DFT results

molybdenum (Mo) [Im-3m], [001] step on the (110) surface, single-layer height, without reconstruction; r2SCAN+rVV10 on rescaled PBEsol geometries (remark: not checked against measurements; fitted to a few narrow terraces); step-step repulsion coefficient A (in an energy per length of A/w² for terraces of width w) -290 meV Å